Computed values

formula  case  functional  remark  result
amorphous In-Ga-Zn oxide (In:Ga:Zn = 2:3:1)  Ga atom (bonded to 5 O; 3.81 Å from the defect) at interstitial H (charge -1; as H on metal; nearest metals In at 1.7 Å, Zn at 2.7 Å, Zn at 2.9 Å, Ga at 3.3 Å and Ga at 3.8 Å)  HSE06 on r²SCAN geometries  such values missed their lab check; a learned potential made the glass; usually not the lowest form at this charge; includes a lasting rearrangement of the glass  quadrupole coupling C_Q of ⁷¹Ga 7.3 MHz
amorphous oxide of Ga and Zn in the atomic ratio 5:1  Ga atom (bonded to 4 O at 1.81 to 1.86 Å), defect-free, melt-quenched sample 3  LAK on r²SCAN geometries  such values missed their lab check; a learned potential made the glass  quadrupole coupling C_Q of ⁷¹Ga 12.7 MHz
amorphous oxide of In and Ga in the atomic ratio 1:2  Ga atom (bonded to 5 O; 3.85 Å from the defect) at an O vacancy with one H 4.3 Å away (charge +1; as H on metal; the missing O was bonded to 1 In and 2 Ga; the metals nearest to the vacant site are Ga at 1.9 Å, In at 2.0 Å, Ga at 2.3 Å, In at 2.9 Å and Ga at 3.5 Å)  LAK on r²SCAN geometries  such values missed their lab check; a learned potential made the glass  quadrupole coupling C_Q of ⁷¹Ga -17.2 MHz
amorphous oxide of Ga and Zn in the atomic ratio 2:1  Ga atom (bonded to 4 O at 1.81 to 1.91 Å), defect-free, melt-quenched sample 8  LAK on r²SCAN geometries  such values missed their lab check; a learned potential made the glass  quadrupole coupling C_Q of ⁷¹Ga 18.5 MHz
amorphous oxide of In and Ga in the atomic ratio 1:5  Ga atom (bonded to 4 O; 3.68 Å from the defect) at interstitial H (charge -1; as H on metal; nearest metals Ga at 1.6 Å, Ga at 1.9 Å, Ga at 2.6 Å, Ga at 2.9 Å and Ga at 3.0 Å)  HSE06 on r²SCAN geometries  such values missed their lab check; a learned potential made the glass; usually not the lowest form at this charge  quadrupole coupling C_Q of ⁷¹Ga 9.9 MHz
amorphous oxide of In and Ga in the atomic ratio 2:1  Ga atom (with a share of the trapped electrons; neighbours O at 1.91, 2.01, 2.09 and 2.29 Å; nearest metal Ga at 2.92 Å; 1.55 Å from the defect) at an O vacancy (charge 0; the missing O was bonded to 2 In and 2 Ga; nearest metals Ga at 1.6 Å, In at 2.1 Å, Ga at 2.2 Å, In at 2.4 Å and Ga at 3.4 Å)  LAK on r²SCAN geometries  such values missed their lab check; a learned potential made the glass; the structure isn't a minimum in HSE06  quadrupole coupling C_Q of ⁷¹Ga 21.8 MHz; field-gradient asymmetry η 0.65
amorphous Ga2O3  Ga atom (neighbours O at 1.82, 1.88 and 1.89 Å; H at 1.54 Å; nearest metal Ga at 2.89 Å; 1.54 Å from the defect) at interstitial H (charge -1; as H on metal; nearest metals Ga at 1.5 Å, Ga at 2.5 Å, Ga at 2.8 Å, Ga at 3.0 Å and Ga at 3.2 Å)  r2SCAN  such values missed their lab check; a learned potential made the glass; usually not the lowest form at this charge; includes a lasting rearrangement of the glass  quadrupole coupling C_Q of ⁷¹Ga -26.8 MHz; field-gradient asymmetry η 0.33